With LDA, we obtain for Ga3AlN4 in P3m1 (+0.5% biaxial strain in the (0001) plane) a CBM effective mass of 0.22 m_0.
With PBEsol, we obtain for monoclinic GaAlO3 in C2/m (+1.8% [001]/[010] shear strain) a CBM effective mass of 0.32 m_0.
With WC, we obtain for ordered Ba0.5Sr0.5O in R-3m ((0001) in-plane biaxial strain of -3%) a CBM effective mass of 0.52 m_0.
With TPSS, we obtain for GaAl3Sb4 in Cc (remark: doubtful) a CBM effective mass of 0.09 m_0.
With rev-vdW-DF2, we obtain for GaB7N8 in Imm2 (under an applied pressure of 1 GPa) a CBM effective mass of 0.54 m_0.
With PBEsol, we obtain for MnCd2S3 in I-4m2 a CBM effective mass of 0.25 m_0.
With vdW-DF-cx, we obtain for Li8PbO6 in R-3 (under an applied pressure of 2.5 GPa) a CBM effective mass of 0.69 m_0.
Calculations on ScAlO3 in I4/mcm with r2SCAN yield a CBM effective mass of 1.19 m_0.
Calculations on 2H-CuScO2 ((0001) in-plane biaxial strain of -3%) with GLLB-SC yield a CBM effective mass of 0.73 m_0.
With GLLB-SC, we obtain for W2Mo2Se7Te in P3m1 a CBM effective mass of 0.53 m_0.
With PBEsol, we obtain for GeSiO4 in Cc (+1% biaxial strain in the (100) plane) a CBM effective mass of 0.54 m_0.
Calculations on ordered In0.5Al0.5N in P3m1 with PBEsol yield a CBM effective mass of 0.13 m_0.
Calculations on SrPbTi2O6 in P4mm with PBEsol (remark: doubtful) yield a CBM effective mass of 0.72 m_0.
With LDA, we obtain for ordered AlTe0.5Se0.5 in R3m (remark: doubtful) a CBM effective mass of 0.37 m_0.
With r2SCAN+rVV10, we obtain for trigonal Se (-1.5% [11-20] uniaxial strain) (remark: doubtful: it relaxed to a cell whose proportions differ from the given one's by over 8%) a CBM effective mass of 0.20 m_0.
With r2SCAN, we obtain for Hf2SnGeO8 in Cmmm (-1.5% biaxial strain in the (010) plane) a CBM effective mass of 0.40 m_0.